Crystal  Functional  Crystallographic density D_x [g/cc]  Decomposition energy (negative if stable) [meV atom⁻¹]  Crystal binding energy relative to isolated atoms [eV/atom]  Electronic density of states at the Fermi level N(E_F) [per eV per atom]  expt.
6R-tantalum disulphide  r2SCAN+rVV10  7.01  6  6.03  0.47  TaS2 (phase not stated): cohesive energy = 5.87 eV per atom; TaS2 (trigonal): density = 7.1 g/cm³ (powder, pyknometric)